Computed values

[GGA-PBEsol] Ir6Pt [C2/m]: DOS within ~0.2 eV of EF = 0.953 states/eV per atom, modulus of rigidity (Hill average) = 216.7 GPa, Young's modulus E in the Hill approximation = 544.3 GPa, isotropic Poisson ratio (VRH) = 0.256, polycrystalline longitudinal sound velocity = 5.412 km/s, vt (polycrystal) = 3.100 km/s
[r²SCAN] SnGeS4, 2D slab, lattice fixed to that of SnGeSe4: average nearest-neighbor distance ⟨dNN⟩ = 2.504 Å, vertical distance between the top and bottom atoms = 2.752 Å, average of the 3 shortest interatomic distances from the S site = 2.550 Å
[GGA-PBEsol] Fe2MnPd [Fm-3m]: crystallographic density Dx = 9.160 g cm⁻³
[PET-MAD-S 1.6 (machine-learned potential)] Ir7Sn [Fm-3m] (remark: without LO-TO splitting): highest Γ-point phonon frequency = 223 cm-1
[GGA-PBEsol] KFeSe2 [C2/c], biaxially strained by -1.5% in the (001) plane: calculated band gap Eg = 0.2 eV
[GGA-PBEsol] CuInTe2 [Pmn21], +3% biaxial strain in the (001) plane, other dimensions held: energy relative to the unstrained structure = 16.51 meV atom⁻¹, mean biaxial stress (tension positive) = 2.770 GPa
[GGA-PBEsol] Mg3Hg2SeTe4 [R3m], biaxially strained by -1% in the (0001) plane: electron effective mass m* = 0.06 m_e
[rSCAN] CuGaSi2O6 [R3], +2% biaxial strain in the (0001) plane, other dimensions held: electron effective mass m* = 0.35 m_e
[GGA-PBEsol] Mg2YBiO6 [R3]: atomic volume = 12 Å³ per atom
[PET-OMat-S (machine-learned potential)] MnZrO3 [R3c], +1.5% biaxial strain in the (0001) plane: energy relative to the unstrained structure = 4.834 meV atom⁻¹, mean biaxial stress (tension positive) = 4.173 GPa
[GGA-PBEsol] Mn2Fe3In3 [Pmmm] (remark: doubtful: it relaxed to a cell whose proportions differ from the given one's by over 8%): DOS within ~0.2 eV of EF = 0.784 states/eV per atom, near-EF spin polarization = -47.84 %, largest on-site spin moment = 2.846 μ_B
[EAM (force field)] Co2PtCu [P4mm] (remark: without LO-TO splitting): highest Γ-point phonon frequency = 287 cm-1
[SOGGA] Y4Au2ZnGa [R-3m]: DOS within ~0.2 eV of EF = 0.820 states/eV per atom
[r²SCAN] ZnWN2 [P63/mmc]: electron effective mass m* = 0.46 m_e
[AM05] CdSnSTe [I-4m2]: atomic volume = 26 Å³ per atom
[GGA-PBEsol] Mo3W3Sn2 [R-3]: ΔEf = 0.2 eV per atom